First-principles data

When Ca2Pd2Ga (C2/c) (r2SCAN structure, axes b < c < a) is calculated with LAK, the average Fermi velocity is 6.25 ×10⁵ m/s. When the aqueous cleavage of the Si-O bond of Si(OH)2-O in the ring Si(OH)2O(Si(OH)2O)3 (a cluster model of SiO2) by HF with H3O⁺ (1 M pre-complexed etchant, +3 explicit H2O, associative route) is calculated with r2SCAN-D4/SMD//B3LYP-D4 (remark: this method missed its lab check), the overall free-energy barrier ΔG‡ (25 °C, largest climb from the reactants or any earlier minimum) is 39.9 kJ mol⁻¹ and the log10(k_Eyring/s⁻¹) per bond at 25 °C with 1 mol/L pre-associated etchant is 5.8. We ran PBEsol on polar orthorhombic (Pca21) HfO2 with Ti on 12.5% of the cation sites (stress-free, one quasi-random Hf28Ti4O64 cell, single domain, axis 1 the long one and 3 along the polarization as counted from fluorite) (remark: not checked against measurements) and found that its piezoelectric charge coefficient (d31) is -7.6 pm/V, its piezoelectric charge coefficient (d32) is -2.1 pm/V, its piezoelectric charge coefficient (d15) is -6.6 pm/V and its piezoelectric charge coefficient (d24) is 8.6 pm/V. When Cl atom loss from gaseous AsH2Cl to form AsH2 is calculated with ωB97M-V//ωB97X-D3(BJ) (remark: not checked against measurements), the bond dissociation energy at 0 K is 3.13 eV. When an extra F atom in amorphous Mo2C (mean over cells, at the highest saddle of the easiest endless path) is calculated with r2SCAN (remark: a learned potential made the glass), the distance from F to the nearest host atom is 2.06 Å and the coordination number of F is 5.3. When the gas-phase reaction Li(NEt2) → Li + NEt2 is calculated with a collision-limit estimate on CCSD(T)//PBE0-D3(BJ) (remark: not checked against measurements), the log10 k∞ (s⁻¹), upper bound, 200 °C is -11.6, the log10 k∞ (s⁻¹), upper bound, 300 °C is -6.7 and the log10 k∞ (s⁻¹), upper bound, 400 °C is -3.2. We ran scalar-relativistic CCSD(T) on an isolated neutral Si–Sb atom pair (lowest electronic state found, head-on collision, vs. center-of-mass energy) (remark: not checked against measurements) and found that its turning-point distance for a collision energy of 1 eV is 1.822 Å, its turning-point distance for a collision energy of 3 eV is 1.739 Å, its turning-point distance for a collision energy of 10 eV is 1.570 Å, its turning-point distance for a collision energy of 30 eV is 1.334 Å, its turning-point distance for a collision energy of 100 eV is 1.036 Å and its turning-point distance for a collision energy of 300 eV is 0.796 Å. When an O atom (neighbours Ga at 1.89 Å (which has 4 O), In at 2.09 Å (6 O), Zn at 2.18 Å (3 O), In at 2.18 Å (6 O); 2.99 Å from the defect) at interstitial H (charge -1; as H on metal; nearest metals Zn at 1.5 Å, Ga at 2.5 Å, Ga at 2.7 Å, In at 2.9 Å and Ga at 3.0 Å) in amorphous InGaZnO4 quenched at 3 K/ps is calculated with r2SCAN ΔSCF (remark: not checked against measurements; a learned potential made the glass; usually not the lowest form at this charge; includes a lasting rearrangement of the glass; without the cell's charged background, about 0.2 eV higher per unit of positive charge), the O 1s core-level shift (CLS) from the mean O binding energy in the pristine film is 0.44 eV. When the O3 adsorption complex on fully NH-terminated TiN(111), the NH sitting in the following N layer positions (coverage 1.08 × 10¹⁴ cm⁻², molecular state) is calculated with rev-vdW-DF2 (remark: an idealized termination; at best metastable, as a reacted form is lower in r2SCAN+rVV10; a bond of the surface opens), the shortest bond length between an O atom of the adsorbate and an Ti atom of the surface is 1.96 Å. We ran r2SCAN-D4//PBE0-D3(BJ) on the gas-phase reaction SiCl3(NEt2) → SiHCl3 + EtN=CHMe (remark: not checked against measurements) and found that its single-step enthalpy barrier at 298 K is 266.1 kJ mol⁻¹. We ran optB88-vdW//rev-vdW-DF2 on NH2* → NH* + H* on Rh(111) (remark: not checked against measurements) and found that its ΔEr (each adsorbed species calculated separately) is -0.22 eV. We ran PBEsol on antipolar orthorhombic Pbca HfO2 with a zirconium cation fraction of 25% (stress-free, Hf24Zr8O64 SQS supercell, one configuration) (remark: not checked against measurements) and found that its energy above the polar orthorhombic phase (Pca2_1) is -15.3 meV per formula unit. We ran HSE06 on near-interfacial V_O defect with one N atom added, a-Al2O3 on a-InGaZn4O7 (in the amorphous Al2O3, 0.2 Å away from interface 1) (remark: one site in one model) and found that its integrated spin density in charge state +2 is 1 μ_B, its nearest-neighbour distance of the N atom (N–O), q = +2 is 1.362 Å, its intrinsic atomic orbital charge, N atom, q = +2 is -0.31 e and its peak single-atom spin from Hirshfeld population analysis, on N, in the +2 charge state is 0.64 μ_B. We ran unimolecular rate theory on ωB97M-V//PBE0-D3(BJ) on gaseous Al(N(CH3)2)2I (partial pressure 10 Pa in 100 Pa of N2) (remark: this method missed its lab check on main-group rates) and found that its log10 of the total unimolecular decomposition rate constant in s⁻¹ at 100 °C, one-step channels is -11.1, its log10 of the total unimolecular decomposition rate constant in s⁻¹ at 200 °C, one-step channels is -5.9, its log10 of the total unimolecular decomposition rate constant in s⁻¹ at 300 °C, one-step channels is -2.5, its log10 of the total unimolecular decomposition rate constant in s⁻¹ at 400 °C, one-step channels is -0.1 and its temperature for a total one-step unimolecular decomposition rate of 0.01 s⁻¹ is 320 °C. We ran scalar-relativistic MP2 on an isolated neutral N–K atom pair (lowest electronic state found, head-on collision, vs. center-of-mass energy) (remark: not checked against measurements) and found that its turning-point distance for a collision energy of 1000 eV is 0.334 Å and its turning-point distance for a collision energy of 3000 eV is 0.2022 Å. We ran optB86b-vdW on r2SCAN geometries on vacancy-mediated nickel diffusion in zirconium (P63/mmc, hexagonal) (Zr-site substitutional–vacancy pair, vacancy also on the Zr site) (remark: the same calculation in r2SCAN missed its lab check on differences between solutes) and found that its Q with thermal equilibrium vacancies is 2.75 eV and its Ea for diffusion at constant cv is 0.58 eV.